First-principles data

We ran PBEsol on the W5Si3-type Cr5Si3(0 0 1) surface (nonmagnetic calculation) and found that its E_surf is 2.7 J/m^2.
We ran r²SCAN+rVV10 on monoclinic Rb2Sn2(NH3) (#14) and found that its enthalpy of formation is -0.4 eV per atom.